With r2SCAN+rVV10, we obtain for the (0001) BaHf(BO₃)₂ surface in R3̄c a surface energy of 0.81 J/m². With r2SCAN, we obtain for the (102) surface of MgCdSi2As4 in I-4 a surface energy of 0.71 J/m². With r2SCAN+rVV10, we obtain for the (112) ZrMoO₄ surface in I4₁/amd a surface energy of 1.37 J/m². With r2SCAN+rVV10, we obtain for the (11-22) surface of Zr5Sn3C in P63/mcm a surface energy of 1.83 J/m². Calculations on the (102̄) Li₂MgGeO₄ surface in Pc with r2SCAN yield a surface energy of 1.18 J/m². With r2SCAN+rVV10, we obtain for the (311) surface of Th in Fm-3m a surface energy of 1.52 J/m². With r2SCAN, we obtain for the (001) AgCd₂AlS₄ surface in I4̄2m a surface energy of 0.58 J/m². Calculations on the (111) surface of Na2Zn2S3 in P21/c with r2SCAN+rVV10 (remark: perhaps lowered by a distortion) yield a surface energy of 0.45 J/m². Calculations on the (021) surface of ZrNb3C4 in Cmmm with r2SCAN yield a surface energy of 1.60 J/m². With r2SCAN, we obtain for the (0001) surface of BiNi4O8 in R-3m a surface energy of 0.30 J/m². Calculations on the (010) Sr₁₅CaCo₈Nb₈O₄₈ surface in Cm (non-spin-polarized) with r2SCAN+U yield a surface energy of 1.78 J/m². With r2SCAN, we obtain for the (202̄1) NdNi₄Ga₆ surface in P6̄m2 (non-spin-polarized) a surface energy of 1.30 J/m². Calculations on the (001) CuAl₃As₂Te₂ surface in P4̄m2 with r2SCAN yield a surface energy of 0.37 J/m². With r2SCAN, we obtain for the (111) Sc₂VIr₅B₂ surface in P4/mbm a surface energy of 2.40 J/m². With r2SCAN, we obtain for the (101) Sc₂W₃Si₄ surface in Pnma a surface energy of 2.05 J/m². With r2SCAN+rVV10, we obtain for the (110) CsCl-type CaPd surface in Pm3̄m a surface energy of 0.94 J/m². Calculations on the (010) GdMoO₄Cl surface in C2/m with r2SCAN yield a surface energy of 0.40 J/m². Calculations on the (131) surface of HfZrIr in Fmmm with r2SCAN yield a surface energy of 1.98 J/m². With r2SCAN, we obtain for the (01-12) surface of Hf3ZrC2 in R-3m a surface energy of 1.93 J/m². With r2SCAN, we obtain for the (001) Sc₂GaGe surface in Amm2 a surface energy of 1.06 J/m². With r2SCAN, we obtain for the (332) Nb₄CuSi surface in P4/mcc a surface energy of 2.43 J/m². Calculations on the (112) LaRhGe₃ surface in I4mm with PBEsol yield a surface energy of 1.14 J/m². With r2SCAN+rVV10, we obtain for the (112̄0) Sr₃MoO₆ surface in R3̄ a surface energy of 0.97 J/m². Calculations on the (10-11) surface of Ti2SnO6 in P-31m with r2SCAN+rVV10 yield a surface energy of 1.18 J/m². Calculations on the (202̄1) Y₃SiN₂ surface in P6₃/mmc with r2SCAN yield a surface energy of 1.17 J/m². Calculations on the (011̄5) CuMo₁₇N₃₆ surface in R3m with r2SCAN yield a surface energy of 2.26 J/m². Calculations on the (101̄2) Lu₃Ni₈Al surface in P6₃/mmc (non-spin-polarized) with r2SCAN yield a surface energy of 1.96 J/m². Calculations on the (001) HfZrRu₂H₆ surface in Amm2 with r2SCAN yield a surface energy of 0.82 J/m². Calculations on the (101̄1) MgNi₃B₂ surface in P6₄22 (non-spin-polarized) with r2SCAN yield a surface energy of 2.39 J/m². Calculations on the (101) ScRh₄Si₂ surface in Pnma with r2SCAN yield a surface energy of 2.20 J/m². With r2SCAN, we obtain for the (310) CuAl₅S₈ thiospinel surface a surface energy of 0.64 J/m². Calculations on the (151) TbSnGe surface in Cmcm with r2SCAN+rVV10 yield a surface energy of 1.10 J/m².